Computed values

Crystal	Space group	Functional	Volume [Å³/atom]
ordered Ga$_{0.75}$Al$_{0.25}$P$_{0.5}$Sb$_{0.125}$As$_{0.375}$	Cm, #8	PET-OMat-S (machine-learned potential)	23
LaMnSi (lanthanum manganese silicide)	P4/nmm, #129	MACE-MPA-0 (machine-learned potential)	21
wurtz-stannite HgCu$_2$SiS$_4$	-	DFT-PBEsol	19
In$_3$AlGa$_2$P$_6$ (indium aluminum gallium phosphide)	Cm, #8	PET-MAD-S 1.6 (machine-learned potential)	23